First-principles data

| crystal | case | method | remark | IIR per cell (E ⊥ surface) [km/mol] |
|---|---|---|---|---|
| α-cristobalite SiO2(101) with OSi(CH3)3 and OH surface densities of 2.4 and 2.4 nm⁻², respectively | band of the antisymmetric Si-O stretch of O bonded to two Si (the higher in wavenumber of 2 such; one mode per cell), in-plane cell area of 1.6 nm² | r2SCAN+rVV10 | not checked against measurements; one of several forms of this termination | 580 |